formula & system & functional & remark & QCC C_Q for Zn-67 [MHz] & quadrupolar asymmetry parameter η$_Q$ \\
\hline
low-density amorphous InGaZnO$_4$ (5.53 g/cm³) & Zn atom (bonded to 4 O; 3.49 Å from the defect) at an O vacancy holding one H (charge +1; as H on metal; the missing O was bonded to 3 In and 1 Ga; nearest metals Ga at 1.9 Å, In at 2.3 Å, In at 2.4 Å, In at 2.5 Å and In at 3.0 Å) & r²SCAN & such values missed their lab check; a learned potential made the glass & -24.5 & 0.49 \\